{"formula": "Sn3PtS7Te", "sg": "R3m", "xc": "LC-ωPBE", "computed band gap [eV]": 5.5}
{"formula": "trigonal YV2O6", "sg": "P-31m, no. 162", "xc": "DFT (PBEsol)", "optical reflectance for 589 nm light [%]": 26.23, "RI at 589 nm": 3.098, "k (589 nm)": 0.066, "RI at 193 nm": 2.116, "k (193 nm)": 1.766}
{"formula": "hexagonal Hf2N2Se", "sg": "P63/mmc, no. 194", "xc": "mBJ", "effective mass of electrons [mₑ]": 0.45}
{"formula": "Bi3SbO2S4", "sg": "Cm", "case": "at 3 GPa", "xc": "DFT (r2SCAN)", "V/N [Å3/atom]": 21}
{"formula": "FePd", "sg": "Pm-3m", "xc": "MEAM (force field)", "remark": "not the ground state", "V/N [Å3/atom]": 13}
{"formula": "orthorhombic Ca2CdPSb", "sg": "Cmc21, no. 36", "xc": "DFT (PBEsol)", "remark": "doubtful", "effective mass of electrons [mₑ]": 0.28}
{"formula": "orthorhombic TiSe5", "sg": "Cmcm, no. 63", "xc": "r2SCAN+rVV10", "formation energy per atom [eV per atom]": -0.6}
{"formula": "NaZrPO5", "sg": "C2/c", "xc": "SevenNet-0+D3(BJ) (machine-learned potential)", "V/N [Å3/atom]": 13}
{"formula": "Mg3Al2O6", "sg": "R3m", "xc": "hybrid DFT (HSE06)", "effective mass of electrons [mₑ]": 0.37}
{"formula": "tetragonal BaZnGa2Ge", "sg": "I-4m2, no. 119", "xc": "DFT (r2SCAN)", "density ρ [g/cm³]": 6.206, "avg. NN distance r_NN [angstrom]": 2.800, "cell parameter a [angstrom]": 4.578, "lattice parameter c [angstrom]": 10.59, "average distance from the Ge site to its 4 nearest neighbors [angstrom]": 2.656}
{"formula": "monoclinic Pd5NiGe4", "sg": "Pm, no. 6", "xc": "HSE12s", "electronic DOS in a window of about ±0.2 eV centered on the Fermi energy [states/eV per atom]": 0.145}
{"formula": "Sr3Mg2Cu2As4", "sg": "P-3m1", "xc": "DFT (PBEsol)", "harmonic mean of the directional hole effective masses [mₑ]": 0.109}
{"formula": "rhombohedral HfTiSnS6", "sg": "R-3, no. 148", "case": "+1.5% axial strain in the [11-20] direction", "xc": "HSE06+D3", "mean transverse strain ε_trans [%]": -0.331}
{"formula": "trigonal ZnBi2", "sg": "P-3m1, no. 164", "xc": "TPSS", "Fermi velocity averaged over the Fermi surface [10⁵ m/s]": 7.459}
{"formula": "tetragonal Ti5N4", "sg": "I4/m, no. 87", "xc": "DFT (r2SCAN)", "density ρ [g/cm³]": 5.169, "avg. NN distance r_NN [angstrom]": 2.032, "cell parameter a [angstrom]": 6.678, "lattice parameter c [angstrom]": 4.255, "Ti-site bond distance averaged over the first neighbor shell [angstrom]": 2.103}
{"formula": "FeWS2Se2", "sg": "C2/m", "case": "on the lattice of SnWS2Se2", "xc": "rVV10", "electronic DOS in a window of about ±0.2 eV centered on the Fermi energy [states/eV per atom]": 0.835, "maximum site-projected spin moment [μB]": 2.863}
{"formula": "C2H3P", "sg": "Cmc21", "case": "at 3 GPa", "xc": "vdW-DF-C09", "remark": "without LO-TO splitting", "ω_max(Γ) [cm⁻¹]": 2879}
{"formula": "CrPd4Au3", "sg": "I4/mmm", "case": "spins ferromagnetic", "xc": "DFT (r2SCAN)", "electronic DOS in a window of about ±0.4 eV centered on the Fermi energy [states/eV per atom]": 0.662, "spin polarization P close to the Fermi level [%]": 42.13, "maximum site-projected spin moment [μB]": 3.491}
{"formula": "Ti4MoGa", "sg": "P4/mcc", "xc": "OFR2", "electronic DOS in a window of about ±0.4 eV centered on the Fermi energy [states/eV per atom]": 1.224}
{"formula": "half-Heusler TiNiGe", "sg": "F-43m, no. 216", "case": "+1.6% axial strain in the [111] direction", "xc": "DFT (PBEsol)", "V/N [Å3/atom]": 15}
{"formula": "trigonal ordered Hf0.75Ti0.25Pd3", "sg": "P-3m1, no. 164", "xc": "MS-PBEl", "remark": "doubtful: it includes the strain energy of another functional's geometry", "formation energy per atom [eV per atom]": -0.9}
{"formula": "monoclinic Ir3Ni3Ge2Si2", "sg": "Cm, no. 8", "xc": "DFT (PBEsol)", "V/N [Å3/atom]": 14}
{"formula": "trigonal In3AlNAs3", "sg": "P3m1, no. 156", "xc": "DFT (PBEsol)", "V/N [Å3/atom]": 23}
{"formula": "rhombohedral LaTiP2", "sg": "R-3m, no. 166", "xc": "DFT (r2SCAN)", "electronic DOS in a window of about ±0.2 eV centered on the Fermi energy [states/eV per atom]": 0.541, "Fermi velocity averaged over the Fermi surface [10⁵ m/s]": 4.220}